Simulation summary

Formula  Space group  Case  Method  Remark  Result
HgZn5S3Se3  P3m1, no. 156  Zn-site Al (site 1 of 5), 1 in every 15 substituted  LDA  -  theoretical widest gap near the Fermi level 0.618 eV; theoretical gap between filled and empty levels 0.000 eV
Ga2TeSe  R3m, no. 160  two-dimensional structure, 2 monolayers  PBE+D3(BJ)  -  mean distance to the nearest neighbour 2.513 Å; height between the outermost atoms 13.02 Å; mean spacing of the layers 8.121 Å
InAlS3  Cm, no. 8  two-dimensional structure, 1-layer-thick film  PBE+D3  -  theoretical smallest direct gap 2.067 eV
AlIn3P2Sb2  Fmm2, no. 42  -  PBEsol  -  energy of mixing from In2PSb and Al2PSb in the P-4m2 structure 0.844 meV/atom
ThCoSi3  I4mm  (100) surface, 12.4 Å film  PBEsol  -  work function 3.99 eV
CaZn5  P6/mmm, no. 191  -  PET-MAD-S 1.6 (machine-learned potential)  -  volume 17.0 Å³/atom
Hf2Sn2TeS3Se4  -  two-dimensional structure  PBE  -  mean distance to the nearest neighbour 2.592 Å; height between the outermost atoms 3.366 Å; lattice constant a 7.518 Å; lattice constant b 13.62 Å; mean distance from S to its 3 nearest neighbours 2.675 Å; mean distance from Te to its 3 nearest neighbours 2.909 Å
(100) NbW surface  Cmmm, no. 65  11.2-Å-thick slab  PBE  doubtful: it includes the strain energy of another functional's geometry  surface energy 3.30 J/m2
Ge3Si5  Amm2  -  rSCAN  -  theoretical widest gap near the Fermi level 0.570 eV; theoretical gap between filled and empty levels 0.570 eV
(010) Hf3ZrCN surface  Amm2, no. 38  7.5-Å-thick slab  PBEsol  -  work function 3.48 eV
CoNi2Si6  Immm  Fe substituting for Co, 1 in 4  MACE-MPA-0 (machine-learned potential)  -  substitution energy 0.54 eV
In2GaAsSb2  P3m1  Te substituting for Sb (next to 1 Ga and 3 In), 1 in 12  PET-MAD-S 1.6 (machine-learned potential)  -  substitution energy -0.34 eV
Ta8Si7C  Fm-3m, no. 225  -  PET-OMat-S (machine-learned potential)  -  shear modulus (Hill average) 49.11 GPa; Young's modulus (Hill average) 134.2 GPa; elastic constant C11 312.2 GPa; elastic constant C12 94.21 GPa; elastic constant C44 26.89 GPa; highest zone-centre vibration of the computed cell 564.7 cm⁻¹
CaH2GeO4  I-42d, no. 122  -  r²SCAN  -  volume 10.2 Å³/atom
Cs2NaInF6 double perovskite  -  Na-site Ca, 1 in every 4 substituted  r2SCAN+rVV10  doubtful: it includes the strain energy of another functional's geometry  substitution energy -0.45 eV
ZrScHg6  P-6m2, no. 187  -  r2SCAN+SOC  -  density of states within about 0.4 eV of the Fermi level 0.509 states/eV per atom